Computed values

## InGaZnO4 in a low-density amorphous state at 4.75 g/cm³, O atom (bonded to 1 In and 2 Ga at 1.85 to 2.13 Å), defect-free, quenched sample 3
LAK on r2SCAN geometries results
remark: such values missed their lab check; a learned potential made the glass
oxygen-17 quadrupolar coupling C_Q: 4.64 MHz

## thermal ALD of Ir on Ir(211) using Ir(acac)(CO)2 and O3, doses: 10 Pa for 2 s then 100 Pa for 10 s, with 5 s purges, acac: acetylacetonate
a mean-field microkinetic model on r2SCAN+rVV10//rev-vdW-DF2 (worse than guessing on published processes) results
remark: this model missed its lab check; every site acts as a step edge in the model; the precursor already loosens a ligand as it lands; the model has no sink for the precursor's carbon, so any that stays limits growth; no growth of Ir, with solid IrO2 favoured; that may be false, as this functional puts deposition too far uphill
net Ir deposition per ALD cycle at 100 °C: 0.00 atoms/nm²

## O at the Σ27 (115)[1-10] symmetric tilt grain boundary in fcc Cu, 1.0 solute atoms per nm²
RPBE results
remark: the same calculation in r2SCAN missed its lab check; may depend on the cell's size
E_seg at the most stable site (reference: most stable site in bulk Cu, negative = bound): -0.67 eV

## breakup of free BF(NH2)⁺ into the NH2⁺ fragment ion and its neutral partner BF
ωB97M-V//ωB97X-D3(BJ) results
remark: not checked against measurements
E_diss at 0 K: 7.33 eV

## a-Ga-Zn-O (cation ratio Ga:Zn = 5:1), Ga atom (neighbours O at 1.83, 1.87 and 1.89 Å; nearest metal Ga at 2.63 Å; 1.85 Å from the defect) with the most spin in its sphere at an O vacancy holding one H (charge 0; as H on metal; the missing O was bonded to 3 Ga; nearest metals Ga at 1.7 Å, Ga at 1.9 Å, Ga at 2.1 Å, Ga at 3.4 Å and Ga at 3.5 Å)
HSE06 on r2SCAN geometries results
remark: not checked against measurements; a learned potential made the glass; it may ionize in a larger cell; this method's Ga and In couplings were 30 to 70% too small in two measured radicals; the isotropic part lacks core polarization; this form is never the stable one in HSE06
Ga-69 isotropic HFCC: 1638 MHz
⁶⁹Ga hyperfine tensor principal component with the smallest absolute value: 1588 MHz
principal value of A(⁶⁹Ga) with the second-largest magnitude: 1590 MHz
largest-magnitude ⁶⁹Ga A-tensor principal component: 1736 MHz

## initially clean GaN(10-10) with 3.0 adsorbed HF molecules per nm², 0.99 nm² cell
r2SCAN+rVV10 results
average Bader charge, before surface modification, on surface Ga atoms that receive 1 added F: 1.55 e
⟨q_Bader⟩ after modification, surface Ga coordinated by 1 added F: 1.80 e
pre-modification average Ga–N back-bond distance (bonds that remain unbroken) at surface Ga sites that bind 1 added F: 1.867 Å
average backbond length to N after the modification for surface Ga bound to 1 of the added F (intact backbonds only): 1.936 Å

## surface reaction CH3CH(CH2)OH_ads → CH3C(CH2)OH_ads + H_ads on single-crystal Rh(111)
optB88-vdW//rev-vdW-DF2 results
remark: the same calculation in rev-vdW-DF2 missed its lab check
Ea from the adsorbed reactant: 0.72 eV

## bare a-HfO2 slab, etch step (*Br)2(*O)2HfBr2 → the surface without it + HfBr4(g) (HfBr4 leaving; once the site has reacted with 4 HBr), 1.19 nm² cell
r2SCAN+rVV10 results
remark: not checked against measurements; a lower path may exist; it's only for a move to another site; one patch of a glass that a learned potential made; other bonds change too; the saddle may be that of another motion
highest overall barrier between any state and a later state, with the desorption step counted: 2.61 eV

## hydroxylated α-Al2O3(0001) surface with 15.3 bridging OH groups per nm², band of the O-H stretch of hydrogen-bonded OH bonded to two Al (the higher in wavenumber of 2 such; one mode per cell) at the reacting site after the step O-H* + SiMe3(NMe2) → O-SiMe3* + HNMe2, 1.4 nm² cell
rev-vdW-DF2 results
remark: the product may have lower forms
mean bond distance of the stretching bonds: 0.973 Å

## (110) silicon with HfO2 over an interlayer of SiO2, O atom (bonded to 2 Si at 1.61 to 1.67 Å with an angle of 139°; 3.3 Å from the defect's centre; 0.7 Å into the amorphous SiO2 from the Si/SiO2 interface at the channel's upper face) at a Si dangling bond (backed by three Si, a centre of the Pb family) (charge 0; spin moment 1 μB; 0.8 Å into the Si from the Si/SiO2 interface at the channel's upper face) in a stack
HSE06 results
remark: one small model of the interface
O IAO charge (ground state): -0.89 e

## wurtzite GaN with 4.17% Sr and 4.17% Hf on the cation sublattice, stress-free, one quasi-random Ga44Sr2Hf2N48 cell
r2SCAN+rVV10 results
crystallographic density: 6.284 g/cc
effective polar optical phonon frequency in the plane normal to c: 535 cm⁻¹
effective frequency of polar phonons polarized along c: 499 cm⁻¹

## gaseous Hf(EtCp)(NMe2)3, name: tris(dimethylamido)(ethylcyclopentadienyl)hafnium
ωB97M-V//ωB97X-D3(BJ) results
remark: not checked against measurements
vertical ionisation energy (VIE): 7.12 eV
IP_ad: 6.68 eV

## gas-phase dissociative electron attachment e⁻ + Sn(O)Me → SnMe + O⁻
B2GP-PLYP-D3(BJ)//ωB97X-D3(BJ) results
remark: not checked against measurements
0 K thermochemical threshold energy: 2.11 eV

## SiClOC(CH3)(CHC(CH3)(O)) adsorbed on Si-terminated MnP-type RhSi(011) (axes b < a < c)
rev-vdW-DF2 results
d_min(O–Si), adsorbate O to surface Si: 1.70 Å
d_min(C–Si), adsorbate C to surface Si: 1.96 Å
d_min(Si–Rh), adsorbate Si to surface Rh: 2.31 Å
longest C–C bond in the adsorbed species: 1.52 Å
d_max(C-O) within the adsorbate: 1.45 Å
O-Si bond length of the adsorbed species: 1.65 Å

## gaseous Zr(SH), name: (sulfanyl)zirconium
B2GP-PLYP-D3(BJ)//ωB97X-D3(BJ) results
remark: not checked against measurements
vertical detachment energy of the rearranged negative ion: 1.46 eV

## clean AlN(10-10), C atom (bonded to 3 H and In, and to Al of the surface; one of 2 alike) of intact adsorbed InMe3, coverage 1.08 per nm²
HSE06 ΔSCF on r2SCAN+rVV10 geometries results
remark: not checked against measurements; partly dissociated, with a bond stretched by over 18%; at best metastable, as a reacted form is lower
C 1s XPS chemical shift vs. gas-phase In(CH3)3 (C bonded to 3 H and In): -0.74 eV

## Ru thermal ALD process [RuCl2(CO)3]2/B2H6 on Ru(0001), doses: 10 Pa for 2 s then 100 Pa for 10 s, with 5 s purges
a mean-field microkinetic model on r2SCAN+rVV10//rev-vdW-DF2 (worse than guessing on published processes) results
remark: this model missed its lab check; the model has no sink for the precursor's carbon, so any that stays limits growth; no sign that the precursor is stable
upper temperature limit of the ALD window (scanned from 50 to 400 °C): 150 °C

## ring species cyclo[C(CH2CH3)(SiCl2)CHCHCHCH] adsorbed on Si-terminated IrSi(011), axes ordered b < a < c
r2SCAN+rVV10//rev-vdW-DF2 results
remark: the same calculation in rev-vdW-DF2 missed its lab check
ΔEf [CH4(g)/SiH4(g)/HCl(g)/H2(g) reference]: 2.80 eV

## Al5Mo (R-3c, rhombohedral), hop of a host Al atom into an adjacent Al vacancy, 2.76 Å jump with fractional vector 0.32, 0.33, -0.09, from the 12c Al site to the 18e Al site
RPBE results
remark: not checked against measurements
forward hop barrier: 0.83 eV
reverse migration barrier: 0.65 eV

## methylated a-SiO2 slab modeling SiOCH, bearing 2.8 Si-CH3 groups and 1.4 OH groups per nm², reaction O-H* + hexyne → O-(hexyne·H)* (hexyne = 3-hexyne), 1.45 nm² cell
HSE06-D3(BJ)//r2SCAN+rVV10 results
remark: r2SCAN+rVV10 missed its lab check on barriers; one patch of a glass that a learned potential made; the slab may have a lower form
barrier height measured from the adsorbed state: 2.17 eV
ETS − E(separated reactants): 1.32 eV

## amorphous In-Ga-Zn-O (In:Ga:Zn = 2:2:1), O atom (bonded to 2 In and 2 Ga; 3.82 Å from the defect) at interstitial H (charge +1; as a hydroxyl; nearest metals In at 2.6 Å, In at 2.8 Å, In at 2.9 Å, In at 3.0 Å and Ga at 3.1 Å)
LAK on r2SCAN geometries results
remark: such values missed their lab check; a learned potential made the glass
oxygen-17 quadrupolar coupling C_Q: -2.26 MHz

## the Σ99 (7 7 10)[1-10] symmetric tilt grain boundary in bcc Ta
PBEsol results
remark: not checked against measurements; may depend on the cell's size
work of separation, W_sep: 4.70 J/m^2

## amorphous In-Ga oxide (In:Ga = 2:1), O atom (neighbours Ga at 1.87 Å (which has 5 O), Ga at 1.99 Å (5 O), In at 2.08 Å (6 O); 2.54 Å from the defect) at interstitial H (charge -1; as H on metal; nearest metals In at 1.9 Å, In at 1.9 Å, Ga at 2.5 Å, Ga at 2.6 Å and In at 3.2 Å)
r2SCAN ΔSCF results
remark: not checked against measurements; a learned potential made the glass; usually not the lowest form at this charge; includes a lasting rearrangement of the glass; without the cell's charged background, about 0.2 eV higher per unit of positive charge
XPS chemical shift ΔEb of the O 1s level relative to its mean in the defect-free film: -0.49 eV

## h-boron nitride, H_i defect, at the measured lattice, charge 0, spin 1/2, about C3v symmetry
PBEsol on HSE06 geometries results
remark: this charge is never the stable one
summed spin population Σρ(B): 0.13 electrons
summed spin population Σρ(H): 0.39 electrons
summed spin population Σρ(N): 0.49 electrons

## gaseous tetramethoxygermane (Ge(OMe)4), O atom (bonded to C and Ge; one of 4 alike), isolated molecule
HSE06 ΔSCF on r2SCAN+rVV10 geometries results
vacuum-referenced O 1s core-level binding energy calibrated against one experimental peak: 537.85 eV
O 1s core-level shift with respect to O bound to 2 H atoms in gaseous H2O: -2.05 eV

## protonolysis reaction CuCl(g) + HI(g) → CuI(g) + HCl(g)
ωB97X-D3(BJ) results
r_Cu–I (new bond in product 1): 2.37 Å
MBO of the newly formed Cu–I bond in product 1: 1.04
Hirshfeld atomic charge of copper in product 1: 0.36 e
length of the new hydrogen–chlorine bond in the second reaction product: 1.28 Å
Mayer bond order of the new H-Cl bond in the second product: 0.99

## reaction Mo((CH3)3CN)Cl* → MoCl* + (CH3)3CN* on Mo(110)
harmonic transition-state theory on r2SCAN+rVV10//rev-vdW-DF2 results
remark: the same calculation in rev-vdW-DF2 missed its lab check on barriers; the saddle is mainly another motion than the bond's breaking
log10 of the rate constant of the forward reaction in s⁻¹ at 200 °C: 5.9
log10 of the rate constant of the forward reaction in s⁻¹ at 300 °C: 7.0
log10 of the rate constant of the forward reaction in s⁻¹ at 400 °C: 7.8
300 °C reverse rate constant per site at unit coverages, log10(k/s⁻¹): 6.5

## the gas-phase dissociative electron attachment e⁻ + RuF(CO) → Ru(CO) + F⁻
r2SCAN-D4//ωB97X-D3(BJ) results
remark: not checked against measurements
0 K thermochemical threshold energy: 1.13 eV

## 3C-SiC (F-43m), N on Si's site next to a vacancy of Si, in the lowest form on its migration path
PBEsol results
remark: a rival form or path lies close; not checked against measurements
lowest eigenvalue of the elastic dipole tensor in charge state -1, with the Fermi level at the VBM (positive for lattice expansion): -20.1 eV
median eigenvalue of Pij for q = -1 and EF = Ev (positive = lattice expansion): -18.8 eV
elastic dipole tensor, max. principal value (q = -1, EF at VBM, > 0 for expansion): -5.3 eV

## third transition state in the aqueous cleavage of the Si-H bond of Si(AsH2)(SiH3)(OH)-H (a cluster model of silicon with arsenic) by F⁻, 3 further explicit waters, etchant at 1 mol/L, associative path; at this point: H transfer
B3LYP-D4/C-PCM results
Si-H bond distance (bond to the leaving group): 3.313 Å
unsigned wavenumber of the imaginary mode: 1046 cm⁻¹

## ruthenium monosilicide (Pm-3m, cubic), substrate-free layer, 0.44 nm thick, parallel to the (100) plane, 3 atomic layers, both faces Si-terminated
r²SCAN results
density of states at the Fermi level: 0.377 states/(eV atom)

## reaction Rh(acac)(CO)2(g) + Al(CH3)3(g) → RhAl(s) + CH3CCC(CH3)O(g) + C2H2(g) + 3 CO(g) + 4 H2(g), acac: acetylacetonate
ωB97M-V with measured sublimation enthalpies and rev-vdW-DF2's formation energy of the solid results
remark: this method missed its lab check
reaction enthalpy at 298 K: 4.43 eV